Computed values

- Rh3Sn4 (R-3m, No. 166), (10-11) surface, film thickness 3.5 Å: vdW-DF-C09 electron work function 4.35 eV